Calculated properties

With BLYP, we obtain for a (11-20)-oriented surface of As1 Br1 Cu1 Ga1 (space group R3m) (8.1 Å thick) a VBM depth below vacuum of 4.99 eV.